{"compound": "trigonal Se3 Te1 W2", "space_group": "P3m1, no. 156", "system": "-3% (0001) biaxial strain", "method": "r2SCAN+rVV10", "cell volume per atom [A^3/atom]": 20.8}
{"compound": "hexagonal C2 Nb1 Si1 Ti2", "space_group": "P-6m2, no. 187", "method": "DFT (PBEsol)", "wavenumber of the lowest-lying optical phonon at the Brillouin zone centre (negative if imaginary) [cm^-1]": 89.87, "basal-plane ρ_e-ph at 300 K [μΩ cm]": 45.18, "ρ_ph(300 K) along c [μΩ cm]": 50.17, "electron-phonon coupling strength λ": 0.684, "electron mean free path λ (300 K) [nm]": 3.914}
{"compound": "zinc-blende HgSe", "space_group": "F-43m", "system": "+1% biaxial strain in the (110) plane", "method": "Stillinger-Weber (force field)", "wavenumber of the lowest-lying optical phonon at the Brillouin zone centre (negative if imaginary) [cm^-1]": 213.6}
{"compound": "Cd2ZnO3", "space_group": "Cc", "system": "at 5 GPa", "method": "DFT (r2SCAN)", "longest Zn–neighbour distance in the first coordination sphere [Å]": 1.956, "(V − V_0)/V_0 [%]": -3.864}
{"compound": "tetragonal Ca1 Ru2 Zr2", "space_group": "I4/mmm, no. 139", "method": "HISS", "remark": "without LO-TO splitting", "highest-frequency Γ mode without LO–TO splitting [cm^-1]": 244}
{"compound": "monoclinic Ba2 Cd1 O3", "space_group": "C2/c, no. 15", "system": "using the Ba₂ZnO₃ cell parameters", "method": "hybrid DFT (HSE06)", "calculated E_gap [eV]": 3.75}
{"compound": "tetragonal Ag2 Mg1 Sc3", "space_group": "P4/mmm, no. 123", "method": "MS0", "ΔH_f [eV atom⁻¹]": -0.29}
{"compound": "TaMoSi", "space_group": "Fmmm", "method": "HISS", "cell volume per atom [A^3/atom]": 15.0}